Ti6Mo2Cu3Ni (space group I4mm); r2SCAN; DOS near E$_F$ (about ±0.4 eV) 1.060 states/eV per atom; highest zone-center phonon frequency of the computed cell 288.2 cm-1
HfZr$_5$C (space group #8); LDA; DOS near E$_F$ (about ±0.4 eV) 1.030 states/eV per atom
Ca$_3$LaFe$_4$C$_4$ (space group #107), -1% biaxial strain parallel to (100); HISS; DOS near E$_F$ (about ±0.4 eV) 0.315 states/eV per atom; ΔE vs. the undeformed cell 2.123 meV atom⁻¹; mean in-plane stress σ$_∥$ (positive = tensile) -2.163 GPa
La$_4$Rh$_4$PbSi$_3$ (space group #107), lattice fixed to that of Y$_4$Rh$_4$PbSi$_3$; PBEsol; DOS near E$_F$ (about ±0.4 eV) 0.804 states/eV per atom
WTiSe$_3$Te (space group #156); optB88-vdW; DOS near E$_F$ (about ±0.4 eV) 0.435 states/eV per atom
NbRh$_2$Zn (space group #69); PBEsol; DOS near E$_F$ (about ±0.4 eV) 0.395 states/eV per atom
Pd$_2$Ni$_4$ZnCd$_5$ (space group #139); r2SCAN+rVV10; DOS near E$_F$ (about ±0.4 eV) 0.400 states/eV per atom; ΔH$_{mix}$ relative to PdNi$_2$Zn$_3$ (P4/mmm) and PdNi$_2$Cd$_3$ (P4/mmm) 10.85 meV atom⁻¹
ZrTi$_3$Zn$_2$N$_2$ (space group #6); r2SCAN; DOS near E$_F$ (about ±0.4 eV) 0.504 states/eV per atom; highest zone-center phonon frequency of the computed cell 589.1 cm-1; ΔH$_{mix}$ relative to Ti$_2$ZnN (R$\bar{3}$m) and Zr$_2$ZnN (R$\bar{3}$m) 21.29 meV atom⁻¹
Ta4Nb4NiPd3 (space group I4mm), at 3 GPa; optB88-vdW; DOS near E$_F$ (about ±0.4 eV) 0.774 states/eV per atom
Mg$_8$Cu$_2$AlZn (space group #89); HISS; DOS near E$_F$ (about ±0.4 eV) 0.303 states/eV per atom; highest zone-center phonon frequency of the computed cell 299.9 cm-1
PdAuCuIn (space group #2); LDA; DOS near E$_F$ (about ±0.4 eV) 0.338 states/eV per atom
Nb$_4$S$_3$Se$_5$ (space group #156); v2-sregTM; DOS near E$_F$ (about ±0.4 eV) 0.722 states/eV per atom
Sn2MnO4 (space group P42/mbc); r2SCAN (remark: not the ground state); DOS near E$_F$ (about ±0.4 eV) 0.088 states/eV per atom; electron spin polarization in an energy window around E$_F$ 55.51 %; largest atomic spin magnetic moment 2.659 μB
W$_3$VSe$_4$Te$_4$ (space group #25); rVV10; DOS near E$_F$ (about ±0.4 eV) 0.347 states/eV per atom
rhombohedral perovskite LaNiO$_3$; MS0; DOS near E$_F$ (about ±0.4 eV) 0.112 states/eV per atom; electron spin polarization in an energy window around E$_F$ 99.72 %; largest atomic spin magnetic moment 1.073 μB
ScNi$_4$In (space group #65); WC; DOS near E$_F$ (about ±0.4 eV) 0.854 states/eV per atom